Simulation summary

CuGeSbTe [No. 113]
functional: r2SCAN+rVV10
volume: 26.9 Å³ per atom

ordered Mg0.8Cd0.2S [No. 12]
functional: r2SCAN+rVV10
volume: 18.0 Å³ per atom

WSi [No. 62]
functional: r2SCAN
volume: 15.0 Å³ per atom

NaBa31Ti7PN32 [No. 1]
functional: r2SCANh
volume: 21.0 Å³ per atom

Ba12Zn12ZrTiS28 [No. 87]
functional: HSEsol
volume: 23.6 Å³ per atom

NiSbAsO4 [Pbam]
functional: r2SCAN+U
volume: 14.2 Å³ per atom

SrPb2NdGaTi3O12 [No. 1]
functional: r2SCAN
volume: 12.1 Å³ per atom

AgCuZnSnTe4 [No. 82]
functional: r2SCAN+rVV10
volume: 29.9 Å³ per atom

ScWMn2 [No. 225]
functional: PBEsol
volume: 13.6 Å³ per atom

Li3MgTaO5 [No. 2]
functional: PBEsol
volume: 9.3 Å³ per atom

ZnSeCl [P-3m1]
functional: r2SCAN+rVV10
volume: 26.4 Å³ per atom

In3GaBi4 [P-43m]
functional: r2SCAN+rVV10
volume: 32.3 Å³ per atom